Simulation summary

Task: estimate the PBEsol result for ZnRhH6 [R-3].
Answer: near-Fermi-level density of states (DOS, window half-width ≈ 0.2 eV) 0.105 states/eV per atom